DFT results

Calculations on an interstitial O atom beneath the NiAl(100) surface with Al termination (oxygen overlayer of 10.6 atoms/nm² (7 per cell), most loosely bound atom at its most stable interstitial site 2.15–4.3 Å deep, others left adsorbed) with r²SCAN+rVV10 on rescaled rev-vdW-DF2 geometries (remark: the same calculation in rev-vdW-DF2 missed its lab check on pure metals; the layer reconstructs the surface, and other reconstructions may be lower; a whole plane shifted sideways, so it may depend on the slab's size; metastable, as a structure with another adatom moved lies lower; reference state: metastable, as a structure with a displaced host atom lies lower) yield an energy relative to the O adatom of 3.27 eV.